Computed values

We ran r²SCAN+rVV10 on a-S₀.₇₉As₀.₂₁ (remark: a learned potential made the glass; this method failed its lab check; its conductivities tend to be low) and found that its Allen-Feldman thermal conductivity (100 K) is 0.140 W/(m K), its Allen-Feldman thermal conductivity (150 K) is 0.150 W/(m K), its Allen-Feldman thermal conductivity (200 K) is 0.155 W/(m K), its Allen-Feldman thermal conductivity (250 K) is 0.158 W/(m K), its Allen-Feldman thermal conductivity (400 K) is 0.161 W/(m K) and its Allen-Feldman thermal conductivity (500 K) is 0.162 W/(m K).

When a-Se₀.₆₃Ge₀.₂₂S₀.₁₅ is calculated with r²SCAN with HSE06's shift (remark: a learned potential made the glass), the refractive index at 1550 nm is 2.345.

When a-Si₀.₇₆Al₀.₂₄O₁.₈₈ is calculated with r²SCAN+rVV10 (remark: a learned potential made the glass; the cells have voids; this method failed its lab check; its conductivities tend to be low), the Allen-Feldman thermal conductivity (600 K) is 1.10 W/(m K).

We ran HSE06 on a C dopant on an O site in a-O-Hf (33.3 at.% Hf, balance O) (avg. over sites) (remark: this method failed its lab check; a learned potential made the glass; often metastable) and found that its transition level above valence band (+1/-1) is 3.26 eV and its transition level below conduction band (+1/-1) is 2.36 eV.